* the gas-phase abstraction Co(tmeda)Cl2 + Cl → Co(CH3N(CH2)CH2CH2N(CH3)CH3)Cl2 + HCl, tmeda: tetramethylethylenediamine: ωB97X-D3(BJ) (remark: spin-contaminated) partial atomic charge (Hirshfeld) on Co in product 1 0.19 e